compound & symmetry & system & method & remark & result \\
\hline
amorphous InGaZnO4 (cooled at 270 K/ps) & - & In atom (bonded to 5 O; 3.26 Å from the defect) at interstitial H (charge +1; as a hydroxyl; nearest metals Ga at 2.4 Å, Zn at 2.4 Å, Zn at 2.6 Å, Zn at 2.9 Å and Zn at 3.2 Å) & DFT (r2SCAN) & not checked against measurements; a learned potential made the glass; without the cell's charged background, about 0.2 eV higher per unit of positive charge; with the core hole its sign may differ & initial-state In 1s core-level binding energy shift relative to the In average in the defect-free film 0.19 eV; In 1s binding energy shift in the initial-state approximation, relative to the same atom without the defect 0.04 eV \\
gas-phase reaction Ca(iPr-fmd)2 → Ca(iPr-fmd) + iPr-fmd & - & iPr-fmd: N,N'-diisopropylformamidinato & a collision-limit estimate on ωB97M-V//PBE0-D3(BJ) & not checked against measurements & log10 of an upper bound on the high-pressure rate constant in s⁻¹ at 200 °C -29.0; log10 of an upper bound on the high-pressure rate constant in s⁻¹ at 300 °C -20.3; log10 of an upper bound on the high-pressure rate constant in s⁻¹ at 400 °C -14.1 \\
W & Im$\bar{3}$m, #229 & [100] tensile test at a constant confining pressure of 4 GPa, other stresses relaxed, stress and strain measured from the hydrostatically compressed state & DFT (r2SCAN) & - & lateral strain ε$_{lat}$ parallel to [010] at 15% axial extension -4.4 %; lateral strain ε$_{lat}$ parallel to [010] at 17.5% axial extension -5.4 %; lateral strain ε$_{lat}$ parallel to [010] at 20% axial extension -6.4 % \\
SiCl$_{2}$(ads) → SiCl(ads) + Cl(ads) on Si-terminated C54-phase TiSi$_{2}$(111) & - & - & rev-vdW-DF2 & not checked against measurements & reaction energy with each species adsorbed separately 0.12 eV \\
Ir(111), with a quarter layer of O in fcc hollows (2×2) & - & O atom (bonded to C; accepting an H bond from O) of intact adsorbed acetylacetone (enol), coverage 0.98 per nm² & RPBE ΔSCF on r2SCAN+rVV10 geometries & not checked against measurements; a bond of the surface opens & core-level O 1s binding-energy shift (relative to O bonded to C in gaseous Hacac, after adding the adsorbate-free surface's work function) -1.11 eV \\
a parallel bilayer of WS2 in AbA BcB stacking & - & sites lettered from the bottom, anions in capitals, in an applied vertical field D/ε0, positive upward, atoms held fixed, steps are vacuum above minus below, without the applied field's own drop & r2SCAN+rVV10 & not checked against measurements & electrostatic potential jump at a displacement field of 2 V/nm 1981.8 mV \\
titanium nitride TiN & Fm$\bar{3}$m, #225 & substrate-free layer, 0.21 nm thick, parallel to the (100) plane, thickness 1 ML, temperature 300 K, current direction [011] & DFT (r2SCAN) & not checked against measurements; magnetic here, unlike the bulk, perhaps spuriously; another spin state competes & ballistic-limit G/W 1.25 G₀/nm; Sharvin conductance per unit area 0.457 ×10¹⁵ S/m²; Sharvin conductance per unit area relative to the bulk value 0.363; σ/σ$_{bulk}$ (same constant τ) 0.238; percentage of ballistic conductance carried by majority-spin electrons 77 % \\
AlI$_{3}$(a) → AlI$_{2}$(a) + I(a) on the Al-terminated (110) face of Al$_{3}$Ti & - & - & rev-vdW-DF2 & it probably has a faster way to split & length of the breaking Al-I bond in the transition state 3.01 Å; abs(ν$_{imag}$) at the TS, rigid slab 14 cm^-1; Q$_{ads}$^TS (Bader, net) -1.22 e; ZPE difference between transition state and initial state 0.00 eV \\